Computed values

According to DD-r2SCAN, an oxygen vacancy paired with indium replacing hafnium (VO–InHf) in monoclinic hafnium dioxide (O site with Hf coordination number 3 and average bond distance 2.08 Å, supercell moment 1 μB for charge +2, 0 μB for charge +1) (remark: from an extrapolated curve; such values missed their lab check) has a Franck–Condon relaxation energy in charge state +2 after a vertical transition from charge state +1 of 1.18 eV and a mean number of phonons emitted (Huang–Rhys factor) on relaxing in charge state +2 from the charge +1 geometry of 36.